{"compound": "adsorbed RhCl(PF3) on Rh(100)", "method": "rev-vdW-DF2", "shortest bond from adsorbate Rh to surface Rh [Å]": 2.60, "shortest adsorbate-to-substrate Cl–Rh bond distance [Å]": 2.36, "intra-adsorbate Rh–Cl bond length [Å]": 2.36, "intra-adsorbate Rh–P bond length [Å]": 2.16, "intra-adsorbate F–P bond length [Å]": 1.58}